First-principles data

compound & space group & case & method & remark & result \\
\hline
In-doped wurtzite GaN with In on 8.33% of cation sites & - & (0001) film at -2% biaxial strain, one quasi-random Ga44In4N48 cell & GGA-PBEsol & not checked against measurements & static dielectric constant perpendicular to c at fixed strain 9.90; static dielectric tensor component ε$_{33}$ at fixed strain 11.28 \\
H-covered Si(001)-2×1 & - & reaction SnH4(g) + H* → SnH3* + H2(g) (exchange with a surface group; the molecule's Sn atom gives one of its own H atoms to the leaving group, and takes the surface's) at a surface Si atom, 2.36 nm² cell & RPBE//r2SCAN+rVV10 & not checked against measurements & adsorption energy of the reactant before it reacts (negative values mean binding) 0.22 eV; energy of the separated products relative to the separated reactants -0.23 eV; reaction energy to the adsorbed product state, referenced to the separated reactants, before desorption -0.23 eV; ΔE$_{des}$ of the gaseous product 0.00 eV \\
hcp Ru & P63/mmc & - & r2SCAN with spin–orbit coupling + Boltzmann transport & - & λ$_a$ at 295 K, electron mean free path from (ρλ)_a/ρ$_{ph}$,a 7.21 nm; c-axis electron mean free path at 295 K, ρλ/ρ$_{ph}$ 6.96 nm; current-weighted electron mean free path along the a axis at 295 K 8.75 nm; current-weighted electron mean free path along the c axis at 295 K 8.42 nm \\
amorphous InGaZnO4 (cooled at 270 K/ps) & - & In atom (neighbours O at 2.12, 2.18, 2.20, 2.21 and 2.32 Å; nearest metal Ga at 3.02 Å; 3.52 Å from the defect) at an O vacancy holding one H (charge 0; as H on metal; the missing O was bonded to 2 In and 2 Zn; nearest metals Zn at 1.9 Å, In at 2.0 Å, In at 2.5 Å, Zn at 2.8 Å and In at 3.5 Å) & LAK on r2SCAN geometries & a learned potential made the glass; this form is never the stable one in HSE06 & integrated s spin density within the atom's PAW sphere 0.007 electrons; spin-up minus spin-down p occupancy of the atom's PAW sphere 0.026 electrons; d component of the site-projected spin magnetisation (PAW sphere) 0.016 electrons \\
HfSiO4 & I41/amd & Ta on Hf's site & HSE & spin-orbit coupling matters here, and is left out; less sure for a partly filled d or f shell; the host's gap may be too narrow; this method missed its lab check & ε(+/0) − E$_v$ 4.78 eV; E$_c$ − ε(+/0) 2.44 eV; ε(0/−) − E$_v$ 6.44 eV; E$_c$ − ε(0/−) 0.78 eV \\
a-In-Zn-O (cation ratio In:Zn = 1:1) & - & H atom (neighbours In at 1.83 Å (which has 4 O), In at 2.12 Å (5 O); nearest O at 2.71 and 2.72 Å) at an O vacancy holding two H (charge +1; as two H on metals; the missing O was bonded to 2 In and 1 Zn; nearest metals Zn at 1.8 Å, In at 2.1 Å, In at 2.2 Å, In at 3.2 Å and In at 3.4 Å) & LAK on r2SCAN geometries & a learned potential made the glass; the structure isn't a minimum in HSE06; this form is never the stable one in HSE06 & integrated s spin density within the atom's PAW sphere 0.023 electrons \\
bare Cu(111) & - & O atom (bonded to C, and to Cu of the surface) of intact adsorbed MeCHO, coverage 1.14 per nm² & PBEsol ΔSCF on r2SCAN+rVV10 geometries & - & O 1s core-level binding energy relative to E$_F$ (calibrated against one experimental peak) 531.79 eV \\
pseudomorphic Ni/Ag(110) & - & - & r2SCAN+rVV10 & this method missed its lab check on wetting; two layers have merged into one denser, buckled layer & ΔE per atom for adding monolayer 2 from unstrained bulk metal 0.64 eV; ΔE per atom for adding monolayer 3 from unstrained bulk metal -0.06 eV \\